Calculated properties

- MgPb3Se4 in R-3m: GFN1-xTB (tight binding) average volume per atom 24.5 Å³ per atom
- InAg8 in I4/mmm: DFT (r2SCAN) average volume per atom 17.8 Å³ per atom
- BiSc4Te3 in Pmmm: DFT (r2SCAN) ρ 6.162 g/cm³, average nearest-neighbour interatomic distance 2.960 Å, cell length a 4.187 Å, b-axis length 5.928 Å, unit-cell parameter c 8.376 Å, mean Te-site bond distance (CN = 6) 2.962 Å
- GaFe4Ti3 in P4/mmm: WC reflectance (589 nm) 57.14 %, refractive index at 589 nm 4.229, k (589 nm) 3.483, refractive index at 193 nm 1.093, k (193 nm) 2.065